Ni₂TiHfSi₂ (space group R3m) | HSE06 hybrid DFT | theoretical smallest direct gap: 1.518 eV | hole mass (harmonic mean over directions): 0.677 m_e
Ir₅Ta₄P₅ (space group I-4), pressurized to 6 GPa | r2SCAN meta-GGA | theoretical smallest direct gap: 1.273 eV
C₁₀H₂₄P₂O₄ (space group C2/m), uniaxial strain ∥ [001]: +2%, transverse dimensions constant | HSE06+D3(BJ) | theoretical smallest direct gap: 5.080 eV
Al₃In₄Sb₇ (space group R3m), ordered, space group R3m, 43% unlike pairs | HLE16 | theoretical smallest direct gap: 0.275 eV
HfPbSi2O8 (space group P3) | HSE06@PBE | theoretical smallest direct gap: 3.588 eV
PbTaNbV2O11 (space group R3m), +2% biaxial strain in the (0001) plane, other dimensions held | HSE06 hybrid DFT | theoretical smallest direct gap: 3.843 eV
Rb2KCu3Bi2 (space group R-3m) | HSE06 hybrid DFT | theoretical smallest direct gap: 1.815 eV | median energy of the optical transitions: 3.505 eV
Ca₃Al₃Ge₂NbO₁₄ (space group P321) | DD-RSH-CAM | theoretical smallest direct gap: 7.483 eV
C₁₄H₁₂O₈S₄ (space group P-1), uniaxial strain ∥ [100]: +3.6%, transverse dimensions constant | HSE06+D3(BJ) | theoretical smallest direct gap: 1.727 eV
PtHf₂Se₆ (space group R-3) | HSE06+D3 | theoretical smallest direct gap: 1.746 eV
LiAg2PCl6 (space group R3) | HSE06+D3 | theoretical smallest direct gap: 4.450 eV
Pb2SiO4 (space group Pmc21), on the lattice of Pb2GeO4 | HSE06 hybrid DFT | theoretical smallest direct gap: 2.812 eV
AgLa₃O₆ (space group P2/m) | evGW0@r2SCAN | theoretical smallest direct gap: 3.013 eV
InAuGeSe₂S₂ (space group C2) | mTASK | theoretical smallest direct gap: 1.894 eV
XeF3 (space group P21/c) | rVV10 | theoretical smallest direct gap: 2.673 eV
C6Br6 (space group P21/c) | HSE06+D3(BJ) | theoretical smallest direct gap: 3.731 eV
SbSeBr (space group P3m1) | DD-RSH-CAM | theoretical smallest direct gap: 1.510 eV | median energy of the optical transitions: 4.246 eV
C₂H₁₀BN (space group P2₁/c), pressurized to 3 GPa | HSE06+D3 | theoretical smallest direct gap: 7.930 eV
Al₃Ga₂InAs₆ (space group P3m1) | HSE06 hybrid DFT | theoretical smallest direct gap: 1.133 eV
ordered Ge₀.₂₅Si₀.₇₅O₂ (space group Cmmm), lattice fixed to that of SnSi₃O₈ | r2SCAN meta-GGA | theoretical smallest direct gap: 3.467 eV
Te₂Se (space group R3m), -2.4% biaxial strain parallel to (0001) | rev-vdW-DF2 | theoretical smallest direct gap: 0.658 eV
Cd5OTe4 (space group I-4m2), at 0.5 GPa | DFT (PBEsol) | theoretical smallest direct gap: 0.433 eV
W₃MoPb₆O₁₈ (space group R3) | DFT (PBEsol) | theoretical smallest direct gap: 2.516 eV
PbSnSr₈O₁₂ (space group R-3), ε_[11-20] = +2%, uniaxial | HSE06 hybrid DFT | theoretical smallest direct gap: 3.870 eV | median energy of the optical transitions: 9.877 eV
ordered Hf₀.₇₅Ti₀.₂₅S₂, two-dimensional crystal, in-plane ε_xx = ε_yy = +3% | GW (G₀W₀@PBE) | theoretical smallest direct gap: 2.663 eV
PtF4 (space group I41md), +1.5% uniaxial strain along [110] | BLYP | theoretical smallest direct gap: 1.063 eV
Al₂In₃As₄Sb (space group R3m), lattice fixed to that of In₃Al₂P₄Sb | mTASK | theoretical smallest direct gap: 1.617 eV
K₂TeBr₄I₂ (space group C2/m), -3% biaxial strain in (010), no Poisson relaxation | HSE06 hybrid DFT | theoretical smallest direct gap: 2.686 eV | hole mass (harmonic mean over directions): 1.111 m_e | energy relative to the unstrained cell: 4.293 meV/atom | mean in-plane stress, positive in tension: -0.704 GPa
TaTl₂SCl₅ (space group I4mm) | HSE06 hybrid DFT | theoretical smallest direct gap: 3.475 eV | hole mass (harmonic mean over directions): 0.853 m_e
Ba₂AsH (space group P4/nmm) | TASK | theoretical smallest direct gap: 1.765 eV
SrCu2O2 (space group I41/amd), +1.5% biaxial strain in the (110) plane | evGW@r2SCAN | theoretical smallest direct gap: 2.942 eV [experimental value: unstrained SrCu2O2 (I41/amd): band gap = 3.3 eV (298 K)]
TiCs₂Cl₂Br₄ (space group I4/mmm) | HSE06 hybrid DFT | theoretical smallest direct gap: 2.708 eV